DFT results

one CH4 molecule on free-standing monolayer h-BN with a 13-atom hole (the three rings about one B) whose 9 rim atoms each carry one H, at the transition state for passing through | r2SCAN+rVV10 | max. atomic displacement (sheet): 0.60 Å | E_def(sheet): 0.00 eV | net magnetic moment: 0.00 Bohr magnetons